Simulation summary

hybrid DFT (HSE06) predicts that orthorhombic La2ZnInSe5 (space group #36) has a calculated band gap of 0.00 eV.
DFT (r2SCAN) predicts that rhombohedral Li3Ce3TiS8 (space group #166) has a calculated band gap of 0.00 eV.
r²SCAN+rVV10 predicts that rhombohedral Ba4P2I (space group #166) has a calculated band gap of 0.00 eV.
hybrid DFT (HSE06) predicts that monoclinic RbPuIrO6 (space group #12) has a calculated band gap of 0.00 eV.
hybrid DFT (HSE06) predicts that orthorhombic In2NpBr3F3 (space group #44) has a calculated band gap of 0.00 eV.
hybrid DFT (HSE06) predicts that CuZrVS4 (space group Imma) has a calculated band gap of 0.31 eV.
DFT (r2SCAN) gives Hf6CoAs2 (space group P-62m) a calculated band gap of 0.00 eV.
hybrid DFT (HSE06) predicts that β-Ba3Ge4 has a calculated band gap of 0.32 eV.